Calculated properties

MoNi2Si2 (space group P4/mbm) by PBEsol → energy of formation -0.52 eV/atom
Hg4Zn3Se2Te5 (space group R3m) by BEEF-vdW → energy of formation -0.23 eV/atom
Mg4STe3 (space group Pmn21) by PBEsol+D3(BJ) → energy of formation -0.94 eV/atom
Al3GaN2As2 (space group Cmm2) by r²SCAN+SOC (remark: doubtful: it includes the strain energy of another functional's geometry) → energy of formation -0.60 eV/atom